DFT results

Within B1WC, Ga4CO4 [#82] (uniaxial strain ∥ [110]: +1%) is found to have a computed VBM–CBM gap of 3.36 eV. Within WC, In7N3As3Sb [Imm2] (-1.6% uniaxial strain along [001]) is found to have a computed VBM–CBM gap of 0.00 eV.